A surface Hf atom (bonded to 6 O, and to O of the adsorbate; 1.9 Å below the adsorbate-free surface's top heavy atom; one of 2 alike) beside intact adsorbed tricarbonyl(1,3-cyclohexadiene)ruthenium on hydroxylated (-111) surface of monoclinic HfO2 with 2.3 terminal and 2.3 bridging OH groups per nm² (θ = 0.76 nm⁻²) was studied in r2SCAN ΔSCF on r2SCAN+rVV10 geometries (remark: its lab check passed, but had no case like this; its calibration, in a metal, may not carry over; less sure for a transition metal in a compound), where its Hf 4f7/2 core-level binding energy (CLBE, from the surface's pre-adsorption vacuum level, aligned to one measured peak) equals 21.53 eV.